Calculated properties

Formula & Space group & System & Method & Calculated band gap [eV] \\
\hline
WMo2N3 & P63/mmc & -0.8% biaxial strain in the (0001) plane & DFT (PBEsol) & 0.00 \\